Simulation summary

Ca$_{4}$As$_{2}$S [P3m1, #156]
functional: SevenNet-0 (machine-learned potential)
formation energy: -1.11 eV/atom

InAlPBi [R3m, #160]
functional: DFT (PBEsol)
formation energy: 0.00 eV/atom

MoCaSr$_{2}$O$_{6}$ [I4/m, #87]
functional: DFT (PBEsol)
formation energy: -2.79 eV/atom

L12 Pt3Mn [Pm-3m], spins ferromagnetic
functional: DFT (PBE)
formation energy: -0.33 eV/atom

wurtzite beryllium selenide
functional: DFT (PBEsol)
formation energy: -0.80 eV/atom

Ca3Hf3Ge2C2 [P-4m2]
functional: PET-MAD-S 1.6 (machine-learned potential)
formation energy: -0.35 eV/atom

In$_{2}$SeS [P3m1, #156], P3m1 atomic arrangement with 33% mixed pairs
functional: PBE+D3
remark: doubtful: it includes the strain energy of another functional's geometry
formation energy: -0.61 eV/atom

LaSmCuO4 [I4mm]
functional: MACE-MPA-0 (machine-learned potential)
formation energy: -2.78 eV/atom

CuZr$_{3}$ [Pm$\bar{3}$m, #221]
functional: PW91
remark: doubtful: it includes the strain energy of another functional's geometry
formation energy: 0.02 eV/atom

NbTaSe$_{5}$ [Pm, #6]
functional: DFT (PBE)
formation energy: -0.41 eV/atom

SnTiS$_{2}$Se$_{2}$ [Pm, #6]
functional: SCAN
remark: doubtful: it includes the strain energy of another functional's geometry
formation energy: -0.83 eV/atom

GaScN$_{2}$ [P3m1, #156]
functional: PET-OMat-S (machine-learned potential)
formation energy: -1.05 eV/atom